First-principles data

The neutral Y vacancy in trigonal Zn$_{3}$PtRhIrY$_{3}$ (P3) (supercell of 27 atoms) was studied in optB88-vdW, where its density of states N(E) averaged over approximately E$_{F}$ ± 0.4 eV equals 0.472 states/eV per atom.

F substituting for Cl in YbH2O2Cl (P21/m) (1 in 4) was studied in hybrid DFT (HSE06), where its density of states N(E) averaged over approximately E$_{F}$ ± 0.4 eV equals 0.372 states/eV per atom.

Within optB88-vdW, Sc substituting for In (6-fold site) in tetragonal In$_{5}$Se$_{8}$ (I$\bar{4}$m2) (1 of 10 replaced) (remark: doubtful: the average over energy may be far from the value at the Fermi level itself, and can even change the other way) is found to have a density of states N(E) averaged over approximately E$_{F}$ ± 0.4 eV of 0.669 states/eV per atom.

U2Ir2Sn (P4/mbm) was studied in DFT (r2SCAN), where its density of states N(E) averaged over approximately E$_{F}$ ± 0.4 eV equals 1.262 states/eV per atom, its spin polarization near the Fermi level equals 50.52 % and its largest local spin magnetic moment μ$_{spin}$ equals 1.791 Bohr magnetons.

Within hybrid DFT (HSE06), the neutral Ag vacancy (next to 2 Ag, 2 Au and 8 Pd) in triclinic AgAu$_{2}$Pd$_{4}$ (P1) (supercell of 28 atoms) is found to have a density of states N(E) averaged over approximately E$_{F}$ ± 0.4 eV of 0.706 states/eV per atom.

The neutral Ag vacancy in tetragonal Ag$_{2}$Pd$_{9}$Sc (P4/mmm) (supercell of 24 atoms) was studied in DFT-PBEsol, where its density of states N(E) averaged over approximately E$_{F}$ ± 0.4 eV equals 0.889 states/eV per atom.

Within DFT-PBEsol, Pb substituting for Mo in B2 WMo (Pm$\bar{3}$m) (x_Pb = 25%) is found to have a density of states N(E) averaged over approximately E$_{F}$ ± 0.4 eV of 0.926 states/eV per atom.

cubic Mo$_{2}$WNb (F$\bar{4}$3m) was studied in r²SCAN+SOC (remark: doubtful), where its density of states N(E) averaged over approximately E$_{F}$ ± 0.4 eV equals 0.474 states/eV per atom.

Within hybrid DFT (HSE06), rhombohedral Sc$_{7}$CBr$_{12}$ (R3) (remark: doubtful: a missing or small moment may come from starting with too little spin, or none) is found to have a density of states N(E) averaged over approximately E$_{F}$ ± 0.4 eV of 0.301 states/eV per atom.

Zr6C2NSe3 (C2/m) was studied in DFT (r2SCAN), where its density of states N(E) averaged over approximately E$_{F}$ ± 0.4 eV equals 0.381 states/eV per atom.

The neutral Ta vacancy (14-fold site) in hexagonal Cr$_{3}$Ta$_{4}$ (P6/mmm) (supercell of 28 atoms) was studied in SCAN, where its density of states N(E) averaged over approximately E$_{F}$ ± 0.4 eV equals 0.853 states/eV per atom.

A neutral Pd-on-Al antisite defect (next to 6 Al, 2 Pd and 6 Ru) in orthorhombic Al$_{4}$PdRu$_{3}$ (Pmmm) (supercell of 32 atoms) was studied in r²SCAN+D3(BJ), where its density of states N(E) averaged over approximately E$_{F}$ ± 0.4 eV equals 0.465 states/eV per atom.

Within DFT (r2SCAN), Co substituting for Ir in rhombohedral RhIr (R$\bar{3}$m) (1 of 16 replaced) is found to have a density of states N(E) averaged over approximately E$_{F}$ ± 0.4 eV of 1.095 states/eV per atom, a spin polarization near the Fermi level of -1.94 % and a largest local spin magnetic moment μ$_{spin}$ of 2.049 Bohr magnetons.

Within SCAN+rVV10, the neutral Fe vacancy in tetragonal AlPd$_{6}$Fe (P4/mmm) (supercell of 32 atoms) is found to have a density of states N(E) averaged over approximately E$_{F}$ ± 0.4 eV of 0.754 states/eV per atom, a spin polarization near the Fermi level of -16.80 %, a total magnetization of the cell of 15.3 Bohr magnetons and a largest local spin magnetic moment μ$_{spin}$ of 3.538 Bohr magnetons.

The neutral Y vacancy in trigonal Ga$_{2}$PtY$_{3}$Mg$_{3}$ (P31m) (supercell of 27 atoms) was studied in optPBE-vdW, where its density of states N(E) averaged over approximately E$_{F}$ ± 0.4 eV equals 0.779 states/eV per atom.

Within rMS-RPBEl, W substituting for Mo in cubic RuMoNb$_{2}$ (Fm$\bar{3}$m) (1 of 8 replaced) is found to have a density of states N(E) averaged over approximately E$_{F}$ ± 0.4 eV of 0.484 states/eV per atom.

Within OFR2, tetragonal GaAlRh$_{12}$Zr$_{2}$ (I4/mmm) is found to have a density of states N(E) averaged over approximately E$_{F}$ ± 0.4 eV of 0.866 states/eV per atom.

P substituting for N (4-fold site) in Nb4N5 (I4/m) (5% P) was studied in hybrid DFT (HSE06), where its density of states N(E) averaged over approximately E$_{F}$ ± 0.4 eV equals 0.191 states/eV per atom.

Mn substituting for Fe in tetragonal NiFe$_{2}$W (P4/mmm) (1 of 16 replaced) was studied in DFT (r2SCAN), where its density of states N(E) averaged over approximately E$_{F}$ ± 0.4 eV equals 0.614 states/eV per atom, its spin polarization near the Fermi level equals -15.32 %, its total magnetization of the cell equals 16.86 Bohr magnetons and its largest local spin magnetic moment μ$_{spin}$ equals 2.088 Bohr magnetons.

Within DFT (r2SCAN), tetragonal Pd$_{2}$Pt$_{5}$Sc (I4/mmm) is found to have a density of states N(E) averaged over approximately E$_{F}$ ± 0.4 eV of 0.863 states/eV per atom.

The neutral Ir vacancy in cubic IrTa$_{7}$ (Pm$\bar{3}$) (supercell of 32 atoms) was studied in MS-PBEl, where its density of states N(E) averaged over approximately E$_{F}$ ± 0.4 eV equals 0.959 states/eV per atom.

Within HSEsol+SOC, the neutral Ag self-interstitial in triclinic AgCa$_{2}$TeO$_{6}$ (P1) (supercell of 30 atoms) is found to have a density of states N(E) averaged over approximately E$_{F}$ ± 0.4 eV of 0.164 states/eV per atom.

Ge substituting for Ga in hexagonal AlGaLa (P6$_{3}$/mmc) (1 of 8 replaced) was studied in DFT (r2SCAN), where its density of states N(E) averaged over approximately E$_{F}$ ± 0.4 eV equals 0.504 states/eV per atom.

Within DFT (r2SCAN), a neutral Pd-on-Bi antisite defect (11-fold site) in triclinic Bi$_{2}$Pd$_{5}$ (P$\bar{1}$) (supercell of 28 atoms) is found to have a density of states N(E) averaged over approximately E$_{F}$ ± 0.4 eV of 0.523 states/eV per atom.